First-principles data

| crystal | case | theory | remark | log10 θeq of the intact molecule at 250 °C, neglecting reactions |
|---|---|---|---|---|
| bare Mo(110) | bis(tert-butylimido)bis(dimethylamido)molybdenum adsorbed on a full inhibitor layer of pyridine (bound by pyridine → C5H4N* + ½ H2; 4.6 per nm²), 1.54 nm² cell, gas at 10 Pa | transition-state theory on r2SCAN+rVV10 | not checked against measurements; with estimated vibrations | -9.1 |
| non-crystalline Ta2O5 with 4.7 surface OH groups per square nanometer | (benzene)(1,3-cyclohexadiene)ruthenium adsorbed, surface cell area 1.27 nm², p = 10 Pa | transition-state theory on optB88-vdW//r2SCAN+rVV10 | not checked against measurements; one patch of a glass that a learned potential made; the slab has a lower form | -1.8 |